Calculated properties

1. trigonal Hg₃S₂Se (space group P3m1): DFT-PBE bulk modulus B 47 GPa